decomposition of the AlH adsorbate to Al and H adatoms on molybdenum (110) by rev-vdW-DF2 -> Al-H bond length in the transition state (breaking bond) 2.25 Å, magnitude of the TS imaginary frequency with the slab atoms held fixed 480 cm^-1, q_Bader(ads) at the TS 0.21 e, ZPE correction to the forward barrier -0.04 eV
elementary step AlH(CH3)2Br* + * → Al(CH3)2Br* + H* on Al3Ti(110) with Al termination by rev-vdW-DF2 -> Al-H bond length in the transition state (breaking bond) 2.04 Å, magnitude of the TS imaginary frequency with the slab atoms held fixed 151 cm^-1, q_Bader(ads) at the TS -1.62 e, ZPE correction to the forward barrier -0.03 eV
the reaction AlH(Me-amd)* → Al(Me-amd)* + H* on Ru(0001), Me-amd: N,N'-dimethylacetamidinate by rev-vdW-DF2 -> Al-H bond length in the transition state (breaking bond) 2.46 Å, magnitude of the TS imaginary frequency with the slab atoms held fixed 468 cm^-1, q_Bader(ads) at the TS 0.91 e, ZPE correction to the forward barrier -0.07 eV
elementary step AlH(CH3)* + * → Al(CH3)* + H* on RuAl(100) with Al termination by rev-vdW-DF2 -> Al-H bond length in the transition state (breaking bond) 3.63 Å, magnitude of the TS imaginary frequency with the slab atoms held fixed 55 cm^-1, q_Bader(ads) at the TS -1.20 e, ZPE correction to the forward barrier -0.06 eV
the reaction AlH2F* → AlHF* + H* on Al/Ir-terminated IrAl(110) by rev-vdW-DF2 -> Al-H bond length in the transition state (breaking bond) 2.74 Å, magnitude of the TS imaginary frequency with the slab atoms held fixed 412 cm^-1, q_Bader(ads) at the TS 0.92 e, ZPE correction to the forward barrier -0.06 eV
the reaction AlH(CH3)2* → Al(CH3)2* + H* on Al-terminated θ-CuAl2(001) precovered with 2.2 acac per nm², 1.83 nm² cell, acac: acetylacetonate by rev-vdW-DF2 (remark: the layer has a lower arrangement that the search missed; the surface itself rearranges; counts from the reactant's rearranged layer) -> Al-H bond length in the transition state (breaking bond) 2.35 Å, magnitude of the TS imaginary frequency with the slab atoms held fixed 513 cm^-1, ZPE correction to the forward barrier -0.06 eV
the reaction AlH(CH3)2F* + TiF3* → Al(CH3)2F* + TiHF3* on Al-terminated γ-TiAl(110) by rev-vdW-DF2 -> Al-H bond length in the transition state (breaking bond) 1.92 Å, d_TS(H-Ti), forming bond 2.31 Å, magnitude of the TS imaginary frequency with the slab atoms held fixed 330 cm^-1, q_Bader(ads) at the TS -2.59 e, ZPE correction to the forward barrier -0.02 eV
*AlHI → *AlI + *H on the Al/Rh-terminated RhAl(110) facet by rev-vdW-DF2 -> Al-H bond length in the transition state (breaking bond) 2.42 Å, magnitude of the TS imaginary frequency with the slab atoms held fixed 274 cm^-1, q_Bader(ads) at the TS 0.81 e, ZPE correction to the forward barrier -0.03 eV
formation of Al(CH3)2* and H* from AlH(CH3)2* on the Al/Sc-terminated Al3Sc(111) slab with Al preadsorbed at an areal density of 16.4 nm⁻², 1.16 nm² cell by rev-vdW-DF2 (remark: the barrier may be too high, as the path starts above the reactants' lowest state; counts from the reactant's rearranged layer) -> Al-H bond length in the transition state (breaking bond) 2.86 Å, magnitude of the TS imaginary frequency with the slab atoms held fixed 34 cm^-1, ZPE correction to the forward barrier -0.06 eV
dissociation of adsorbed AlH2I into adsorbed AlHI and H on Cu(111) by rev-vdW-DF2 -> Al-H bond length in the transition state (breaking bond) 1.97 Å, magnitude of the TS imaginary frequency with the slab atoms held fixed 139 cm^-1, q_Bader(ads) at the TS 0.30 e, ZPE correction to the forward barrier -0.06 eV
surface reaction Ta(CH3)3Cl* + AlH(CH3)2Cl* ⟶ TaH(CH3)3Cl* + Al(CH3)2Cl* on the Al-terminated Al3Ta(110) slab by rev-vdW-DF2 -> Al-H bond length in the transition state (breaking bond) 2.25 Å, d_TS(Ta-H), forming bond 2.10 Å, magnitude of the TS imaginary frequency with the slab atoms held fixed 82 cm^-1, q_Bader(ads) at the TS -2.14 e, ZPE correction to the forward barrier 0.02 eV